Calculated properties

Compound	Space group	Case	Method	Remark	Result
orthorhombic silicon phosphide	Cmc2$_{1}$, #36	point defect $\mathrm{O_{P}}$, site 4a at 0 0.11 0.35, in the growth that favours it most	r2SCAN+rVV10 with HSE06 band edges	-	formation energy with the Fermi level at midgap 2.63 eV
V2C	P-3m1	dilute Al solute	DFT-r2SCAN	it replaces V	ΔH$_{soln}$ (at solute saturation) 1.59 eV; change in volume on solute incorporation 1.2 Å³ per solute atom
YAG (Y3Al5O12)	Ia-3d	Er on Y's site, in the growth that favours it most	r2SCAN with HSE06 band edges	-	energy of formation for net charge 0 with the electron chemical potential at the VBM 0.11 eV
BiVO4	Pbcn	V vacancy	DFT-HSE06	-	(5-/-) level relative to the valence band maximum 1.88 eV; (5-/-) level's depth below the conduction band minimum 1.85 eV